Relaxed structures from a DFT study of the reaction WOCl4* → WCl4* + O* on Si-terminated tetragonal WSi2(112) precovered with 5.6 I per nm²

They can include metastable forms and reference structures, such as a clean host or a free molecule. Learned potentials proposed many of the starting structures, and made any amorphous part.

A slab (I7Si60W24), relaxed in rev-vdW-DF2 with the first 48 atoms held:
91
Lattice="12.8777 0 0 -3.2607 9.6582 0 0 0 27.5" pbc="T T F"
Si 3.079 3.092 6
Si 9.518 3.092 6
Si -0.154 6.311 6
Si 6.285 6.311 6
Si 3.051 9.531 6
Si 9.49 9.531 6
Si 5.51 2.3 6.67
Si 11.949 2.3 6.67
Si 2.276 5.519 6.67
Si 8.715 5.519 6.67
Si -0.957 8.739 6.67
Si 5.482 8.739 6.67
W 1.479 1.485 7.322
W 7.918 1.485 7.322
W 4.685 4.705 7.322
W 11.124 4.705 7.322
W 1.451 7.924 7.322
W 7.89 7.924 7.322
Si 3.887 0.671 7.973
Si 10.326 0.671 7.973
Si 0.654 3.89 7.973
Si 7.093 3.89 7.973
Si 3.86 7.109 7.973
Si 10.299 7.109 7.973
Si 3.085 3.098 8.643
Si 9.524 3.098 8.643
Si -0.148 6.317 8.643
Si 6.29 6.317 8.643
Si 3.057 9.537 8.643
Si 9.496 9.537 8.643
W 5.493 2.283 9.294
W 11.932 2.283 9.294
W 2.26 5.503 9.294
W 8.699 5.503 9.294
W -0.973 8.722 9.294
W 5.465 8.722 9.294
Si 1.462 1.468 9.946
Si 7.901 1.468 9.946
Si 4.668 4.688 9.946
Si 11.107 4.688 9.946
Si 1.435 7.907 9.946
Si 7.874 7.907 9.946
Si 3.893 0.676 10.616
Si 10.332 0.676 10.616
Si 0.66 3.896 10.616
Si 7.099 3.896 10.616
Si 3.866 7.115 10.616
Si 10.304 7.115 10.616
W 3.072 3.102 11.24
W 9.512 3.099 11.257
W -0.172 6.308 11.284
W 6.292 6.308 11.263
W 3.07 9.514 11.313
W 9.488 9.534 11.278
Si 11.941 2.32 11.866
Si 2.287 5.54 11.883
Si 8.723 5.502 11.889
Si 5.497 2.318 11.988
Si -0.938 8.692 11.989
Si 5.448 8.743 11.998
Si 1.431 1.516 12.582
Si 7.944 1.457 12.708
Si 4.681 4.667 12.741
Si 7.896 7.905 12.65
Si 11.114 4.691 12.787
Si 1.551 8.063 12.893
W 3.839 0.744 13.092
W 0.691 3.884 13.118
W 10.428 0.71 13.166
W 7.157 3.963 13.204
W 3.898 7.065 13.196
W 10.247 7.103 13.174
Si 9.474 3.054 13.841
Si 0.26 6.218 13.8
Si 3.057 3.011 13.862
Si 6.233 6.311 13.863
Si 9.485 9.465 13.916
Si 6.023 0.77 14.194
Si 11.887 2.533 14.475
Si 2.626 5.266 14.534
Si 8.586 5.743 14.488
Si 5.944 8.671 14.557
Si 2.107 0.301 14.766
Si 3.722 8.559 15.229
I -1.211 6.979 15.718
I 6.34 2.972 15.773
I 11.344 2.742 16.934
I 2.387 5.004 17.008
I 8.271 6.035 16.992
I 2.04 0.917 17.181
I 3.146 8.787 17.621
